## tetragonal intermetallic Pd₂NiAl₃ (space group P4/mmm, No. 123)
vdW-DF-C09 results
electronic DOS in a window of about ±0.2 eV centered on the Fermi energy: 0.358 states/eV per atom

## YVOSe2 (space group C2/m), at 10 GPa
MS0 results
electronic DOS in a window of about ±0.2 eV centered on the Fermi energy: 0.046 states/eV per atom
spin polarization near EF: 72.33 %
largest local spin magnetic moment μ_spin: 1.872 μB

## orthorhombic intermetallic CaLaPdCu (space group Amm2, No. 38)
HSEsol results
electronic DOS in a window of about ±0.2 eV centered on the Fermi energy: 0.557 states/eV per atom
average Fermi velocity: 4.314 10⁵ m/s

## orthorhombic palladium arsenide (PdAs₂) (space group Pnnm, No. 58)
optB88-vdW results
electronic DOS in a window of about ±0.2 eV centered on the Fermi energy: 0.376 states/eV per atom

## hexagonal intermetallic CaMgSn (space group P6₃mc, No. 186)
DFT-HSE06 results
electronic DOS in a window of about ±0.2 eV centered on the Fermi energy: 0.089 states/eV per atom

## rhombohedral intermetallic Nb₂W₃Al (space group R-3m, No. 166), using the Nb₂V₃Al cell parameters
r2SCAN+SOC results
electronic DOS in a window of about ±0.2 eV centered on the Fermi energy: 0.384 states/eV per atom

## monoclinic intermetallic Mn₂Fe₂PdPt (space group P2/m, No. 10), using the Mn₂Fe₂PdNi cell parameters
DFT-PBEsol results
remark: doubtful
electronic DOS in a window of about ±0.2 eV centered on the Fermi energy: 1.067 states/eV per atom
spin polarization near EF: -1.48 %
largest local spin magnetic moment μ_spin: 0.895 μB

## cubic intermetallic TiZr₂V (space group F-43m, No. 216), using the TiNb₂V cell parameters
DFT (LDA) results
electronic DOS in a window of about ±0.2 eV centered on the Fermi energy: 1.755 states/eV per atom
average Fermi velocity: 3.334 10⁵ m/s
direction-averaged Drude plasma frequency: 6.198 eV
direction-averaged ρλ: 5.123 10⁻¹⁶ Ω m²

## Cu2HgSnSe2Te2 (space group Fmm2)
v2-sregTM results
electronic DOS in a window of about ±0.2 eV centered on the Fermi energy: 0.089 states/eV per atom

## tetragonal intermetallic Ag₂AlSn (space group P4/mmm, No. 123)
DFT-PBEsol results
electronic DOS in a window of about ±0.2 eV centered on the Fermi energy: 0.315 states/eV per atom
C11: 123.3 GPa
C12: 67.91 GPa
C13: 69.58 GPa
C33: 126.9 GPa
C44: -6.42 GPa

## Hf2S (space group P63/mmc)
HSEsol results
electronic DOS in a window of about ±0.2 eV centered on the Fermi energy: 0.309 states/eV per atom

## cubic intermetallic ScMnRhPt (space group F-43m, No. 216)
rMS-RPBEl results
electronic DOS in a window of about ±0.2 eV centered on the Fermi energy: 0.435 states/eV per atom
average Fermi velocity: 4.471 10⁵ m/s
spin polarization near EF: -1.63 %
largest local spin magnetic moment μ_spin: 4.076 μB

## trigonal Al₃BN₂P₂ (space group P3m1, No. 156)
DFT-r2SCAN results
electronic DOS in a window of about ±0.2 eV centered on the Fermi energy: 0.092 states/eV per atom

## orthorhombic CGeSi₄ (space group Imm2, No. 44)
DFT-PBEsol results
electronic DOS in a window of about ±0.2 eV centered on the Fermi energy: 0.055 states/eV per atom

## rhombohedral CSZr₂ (space group R3m, No. 160)
OFR2 results
remark: doubtful: the average over energy may be far from the value at the Fermi level itself, and can even change the other way
electronic DOS in a window of about ±0.2 eV centered on the Fermi energy: 0.121 states/eV per atom

## cubic intermetallic FeCo₂Ga (space group Fm-3m, No. 225), (001)-plane biaxial strain: +2.4%
mBEEF results
electronic DOS in a window of about ±0.2 eV centered on the Fermi energy: 0.430 states/eV per atom
average Fermi velocity: 4.337 10⁵ m/s
spin polarization near EF: -7.38 %
largest local spin magnetic moment μ_spin: 2.881 μB
elastic strain energy: 11.47 meV per atom
mean in-plane normal stress in the tension-positive convention: 5.977 GPa

## 1T-TiTe2 (space group P-3m1), +1.5% uniaxial strain along [1-100], other dimensions held
HSE06+D3(BJ) results
electronic DOS in a window of about ±0.2 eV centered on the Fermi energy: 0.321 states/eV per atom
average Fermi velocity: 5.184 10⁵ m/s
elastic strain energy: 1.891 meV per atom
uniaxial normal stress (compression negative): 1.636 GPa

## monoclinic intermetallic YScAg₄ (space group C2/m, No. 12)
r2SCAN+SOC results
electronic DOS in a window of about ±0.2 eV centered on the Fermi energy: 0.380 states/eV per atom

## trigonal intermetallic CoAuCu (space group P3m1, No. 156), +3% biaxial strain in (11-20), no Poisson relaxation
HISS results
electronic DOS in a window of about ±0.2 eV centered on the Fermi energy: 0.246 states/eV per atom
spin polarization near EF: -8.77 %
largest local spin magnetic moment μ_spin: 2.005 μB
elastic strain energy: 19.12 meV per atom
mean in-plane normal stress in the tension-positive convention: 7.259 GPa

## rhombohedral intermetallic SrNiCu₂ (space group R-3m, No. 166)
optB86b-vdW results
electronic DOS in a window of about ±0.2 eV centered on the Fermi energy: 0.500 states/eV per atom
average Fermi velocity: 4.846 10⁵ m/s

## orthorhombic tantalum boride (TaB) (space group Cmcm, No. 63), ε_[001] = +1.5%, uniaxial
rSCAN results
electronic DOS in a window of about ±0.2 eV centered on the Fermi energy: 0.198 states/eV per atom
average Fermi velocity: 6.662 10⁵ m/s

## ScRhAu2 (space group P4/mmm)
mBEEF results
electronic DOS in a window of about ±0.2 eV centered on the Fermi energy: 0.153 states/eV per atom

## tetragonal ruthenium platinum nickel germanide (RuPtNi₂Ge₂) (space group P4mm, No. 99)
DFT (LDA) results
electronic DOS in a window of about ±0.2 eV centered on the Fermi energy: 0.884 states/eV per atom
largest local spin magnetic moment μ_spin: 0.000 μB

## rhombohedral BaGeN (space group R-3m, No. 166)
HSE12s results
electronic DOS in a window of about ±0.2 eV centered on the Fermi energy: 0.921 states/eV per atom

## orthorhombic tin lead silicide (Sn₂Pb₃Si₃) (space group Cmm2, No. 35), (001)-plane biaxial strain: -1%
DFT-PBEsol results
electronic DOS in a window of about ±0.2 eV centered on the Fermi energy: 0.206 states/eV per atom
elastic strain energy: 1.097 meV per atom
mean in-plane normal stress in the tension-positive convention: -0.564 GPa

## orthorhombic intermetallic Mo₂PtRh (space group Pmm2, No. 25)
DFT (LDA) results
electronic DOS in a window of about ±0.2 eV centered on the Fermi energy: 0.559 states/eV per atom
average Fermi velocity: 5.384 10⁵ m/s

## hexagonal intermetallic TiZn₂ (space group P-62m, No. 189)
DFT-r2SCAN results
remark: doubtful: the average over energy may be far from the value at the Fermi level itself, and can even change the other way
electronic DOS in a window of about ±0.2 eV centered on the Fermi energy: 0.486 states/eV per atom

## orthorhombic intermetallic TaNi₅ (space group Cmmm, No. 65)
MS-B86bl results
electronic DOS in a window of about ±0.2 eV centered on the Fermi energy: 0.869 states/eV per atom

## cubic intermetallic TaMn₄Os (space group F-43m, No. 216)
DFT-HSE06 results
electronic DOS in a window of about ±0.2 eV centered on the Fermi energy: 0.485 states/eV per atom
Hill-averaged shear modulus GH: 126.6 GPa
Hill Young's modulus EH: 333.6 GPa
C11: 451.3 GPa
C12: 232.7 GPa
C44: 139.6 GPa

## tetragonal intermetallic TiIr₂In (space group P4/mmm, No. 123)
DFT-HSE06 results
electronic DOS in a window of about ±0.2 eV centered on the Fermi energy: 0.297 states/eV per atom
average Fermi velocity: 6.206 10⁵ m/s

## cubic intermetallic WIr₃ (space group Pm-3m, No. 221)
HSE12 results
electronic DOS in a window of about ±0.2 eV centered on the Fermi energy: 0.415 states/eV per atom
average Fermi velocity: 6.681 10⁵ m/s

## tetragonal AsIn₂N (space group P-4m2, No. 115), (001)-plane biaxial strain: -0.8%
DFT (LDA) results
electronic DOS in a window of about ±0.2 eV centered on the Fermi energy: 0.213 states/eV per atom
average Fermi velocity: 3.075 10⁵ m/s
elastic strain energy: 0.930 meV per atom
mean in-plane normal stress in the tension-positive convention: -0.778 GPa